First-principles data

Task: estimate the r2SCAN result for an O atom (bonded to 4 In; 2.56 Å from the defect) at interstitial H (charge -1; as H on metal; nearest metals In at 1.8 Å, In at 1.9 Å, Zn at 3.1 Å, In at 3.3 Å and Ga at 3.3 Å) in non-crystalline In–Ga–Zn oxide with [In]:[Ga]:[Zn] = 4:1:1 (remark: not checked against measurements; a learned potential made the glass; usually not the lowest form at this charge; without the cell's charged background, about 0.2 eV higher per unit of positive charge; with the core hole its sign may differ).
Answer: initial-state chemical shift of the O 1s binding energy from its mean in the defect-free film -0.34 eV and initial-state contribution to the O 1s binding energy shift, referenced to the same atom with no defect present -0.21 eV

Q: What does rev-vdW-DF2 give for the reaction CH3NC* → CH3N* + C* on Mo(321)?
A: The C-N bond length in the transition state (breaking bond) is 1.98 Å, the magnitude of the imaginary frequency at the transition state in the rigid-slab approximation is 461 cm^-1, the q_ads(TS), net Bader charge is -1.60 e and the ZPE correction to the forward barrier is -0.06 eV.